Simulation summary

tetragonal NiCu₄ (space group I4/mmm, #139), (1 0 1) surface, 9.9 Å thick layer
functional: DFT-PBEsol
work function Φ: 4.7 eV

rhombohedral Sc₃Pt₄In (space group R3̄m, #166), (101̄0) surface, 5.3 Å thick layer
functional: DFT-r2SCAN
work function Φ: 3.7 eV

PtSnSe, thin film exposing the (100) face, approximately 9 Å thick, with Pb on the outermost Sn sites
functional: v2-sregTM
work function Φ: 4.6 eV

rhombohedral Pd₃AuBi₆Sb₂ (space group R3̄, #148), (0001) surface, 7.9 Å thick layer
functional: DFT-HSE06
remark: doubtful: the cells may differ in a second way, such as a distortion that only some of them made, so their differences needn't come from the stated change
work function Φ: 4.1 eV

monoclinic NbVS₅ (space group P2₁/m, #11), atomically thin sheet, thickness 1 layer
functional: r2SCAN+D3(BJ)
work function Φ: 4.9 eV

triclinic AuBi₂F₁₂ (space group P1̄, #2), atomically thin sheet, 2-layer
functional: rVV10
remark: doubtful: the cells may differ in a second way, such as a distortion that only some of them made, so their differences needn't come from the stated change
work function Φ: 9.5 eV

orthorhombic Au₂Cu (space group Pnma, #62), (1 0 0) surface, 8.3 Å thick layer
functional: DFT-r2SCAN
work function Φ: 4.8 eV

ScNbGe (space group P4/nmm), (001) surface, 14.8 Å film
functional: DFT-HSE06
work function Φ: 2.6 eV

tetragonal RhPt₃ (space group I4/mmm, #139), (1 0 0) surface, 7.8 Å thick layer
functional: DFT-HSE06
work function Φ: 5.6 eV

monoclinic FrCuAs (space group C2/m, #12), (0 1 0) surface, 4.1 Å thick layer
functional: r2SCAN+D3(BJ)-ATM+SOC
work function Φ: 2.8 eV

monoclinic FeF₂ (space group C2/m, #12), (1 0 0) surface, 7.7 Å thick layer
functional: DFT (LDA)
remark: not the ground state
work function Φ: 6.1 eV

orthorhombic MoCo₅Pt₆ (space group Immm, #71), (0 0 1) surface, 5.7 Å thick layer
functional: DFT-r2SCAN
remark: doubtful
work function Φ: 4.9 eV